* LiCaP (Pnma, #62): r2SCAN net magnetic moment 0.00 μB/atom